{"formula": "rhombohedral Hf₃Ta₄C₇", "sg": "R3̄m", "case": "B dopant on a C site (site 4 of 4), 14.3% B doping", "xc": "DFT (r2SCAN)", "electronic density of states near the Fermi level (within about 0.4 eV) [states/eV per atom]": 0.240}
{"formula": "rhombohedral SrNiF₆", "sg": "R3̄m", "case": "(112̄0) face, 3.6 Å thick film", "xc": "r²SCAN-L", "electron affinity [eV]": 6.7}
{"formula": "tetragonal TaMo₅Mn₂Ru₄", "sg": "I4mm", "xc": "HISS", "remark": "doubtful: it includes the strain energy of another functional's geometry", "E_mix (ref. Ta₃MnRu₂ and Mo₃MnRu₂, both P4/mmm) [meV atom⁻¹]": 326.8}
{"formula": "tetragonal Sc₂N", "sg": "I4₁/amd", "case": "(001) face, 4.7 Å thick film", "xc": "SCAN+rVV10", "work function [eV]": 2.8}
{"formula": "cubic molybdenum antimonide", "sg": "Im3̄m", "case": "W dopant on a Mo site, 16.7% W doping", "xc": "DFT (r2SCAN)", "lattice constant a [Å]": 9.628, "mean dopant–neighbour distance over the 9 closest atoms [Å]": 2.857, "change in average atomic volume [%]": 0.219}
{"formula": "monoclinic tungsten diarsenide", "sg": "C2/m", "case": "Sb dopant on an As site (8-fold site), on 1 of 24 sublattice sites", "xc": "r²SCAN-L", "remark": "doubtful: it includes the strain energy of another functional's geometry", "energy of substitution [eV]": 0.6}
{"formula": "monoclinic BaCoTaO₅", "sg": "C2/c", "xc": "MACE-MPA-0 (machine-learned potential)", "lowest optical phonon frequency at Γ (imaginary shown as negative) [cm^-1]": -58.49}
{"formula": "tetragonal FeGa₅", "sg": "I4/mcm", "case": "Co dopant on a Fe site, on 1 of 8 sublattice sites", "xc": "DFT-PBEsol", "energy of substitution [eV]": -0.5}
{"formula": "orthorhombic Nb₂Pt₃", "sg": "Immm", "xc": "PET-MAD-S 1.6 (machine-learned potential)", "formation enthalpy [eV atom⁻¹]": -0.7}
{"formula": "hexagonal Cu₆AuSn", "sg": "P6̄m2", "xc": "hybrid DFT (HSE06)", "theoretical bandgap energy [eV]": 0.0}
{"formula": "rhombohedral ordered Ca₂NCl₀.₅I₀.₅", "sg": "R3̄m", "case": "(112̄0) face, 7.4 Å thick film", "xc": "hybrid DFT (HSE06)", "ionization potential (IP) [eV]": 3.7}
{"formula": "MgBeC2N4", "sg": "C222", "xc": "PET-OMat-S (machine-learned potential)", "atomic volume [Å^3/atom]": 12}
{"formula": "rhombohedral GaGeSb", "sg": "R3̄m", "xc": "DFT (r2SCAN)", "atomic volume [Å^3/atom]": 27}
{"formula": "tetragonal CrRh", "sg": "P4/mmm", "case": "Pd dopant on a Rh site, on 1 of 16 sublattice sites", "xc": "LAK", "electronic density of states near the Fermi level (within about 0.4 eV) [states/eV per atom]": 0.922}
{"formula": "Hf7TiMo2Ir6", "sg": "C2", "xc": "MACE-MPA-0 (machine-learned potential)", "shear modulus (VRH average) [GPa]": 73.60, "VRH Young's modulus [GPa]": 195.9, "frequency of the highest optical mode at Γ in the computed cell [cm^-1]": 208.2, "E_mix (ref. Ti₄MoIr₃ and Hf₄MoIr₃, both I4/mmm) [meV atom⁻¹]": 12.78, "isotropic Poisson ratio (VRH)": 0.331, "longitudinal sound velocity v_l (polycrystalline) [km/s]": 4.280}
{"formula": "tetragonal ordered Zr₄Mo₀.₅W₀.₅Ge₃", "sg": "I4̄2m", "xc": "DFT (r2SCAN)", "atomic volume [Å^3/atom]": 18}
{"formula": "tetragonal ZrTa₂Si₂", "sg": "P4/mbm", "xc": "MACE-MPA-0 (machine-learned potential)", "lowest optical phonon frequency at Γ (imaginary shown as negative) [cm^-1]": 79.68}
{"formula": "trigonal Nb₃WCN₃", "sg": "P3m1", "case": "(112̄0) face, 5.9 Å thick film", "xc": "MACE-MPA-0 (machine-learned potential)", "specific surface energy [J/m2]": 2.3}
{"formula": "trigonal Nb₃VN₄", "sg": "P3m1", "xc": "HSE12+SOC", "electronic density of states near the Fermi level (within about 0.2 eV) [states/eV per atom]": 0.155}
{"formula": "Sc3Ir2Co", "sg": "P-3m1", "case": "neutral Ir vacancy (site 1 of 3), 36-atom cell, from the pure elements", "xc": "DFT (r2SCAN)", "defect formation energy [eV]": 3.5}
{"formula": "FeCo4Pd3Pt2", "sg": "Pmmm", "xc": "PET-OMat-S (machine-learned potential)", "formation enthalpy [eV atom⁻¹]": 0.0}
{"formula": "tetragonal HfPt₉Zn₂", "sg": "P4/mmm", "case": "Ni dopant on a Pt site (site 3 of 4), on 1 of 18 sublattice sites", "xc": "vdW-DF2", "energy of substitution [eV]": 0.2}
{"formula": "trigonal MgZn₅Te₆", "sg": "P3m1", "case": "Sb dopant on a Te site (site 5 of 6), on 1 of 18 sublattice sites", "xc": "rSCAN", "remark": "doubtful", "total spin magnetic moment of the cell [μB]": 0.333, "largest atomic spin magnetic moment [μB]": 0.054}
{"formula": "tetragonal Mo₂CrPdN", "sg": "P4/mmm", "xc": "PBEsol+DMFT", "maximum PM-phase persistent d-shell moment [μB]": 1.578, "largest instantaneous d-shell magnetic moment [μB]": 2.585, "m*/m_band": 2.025}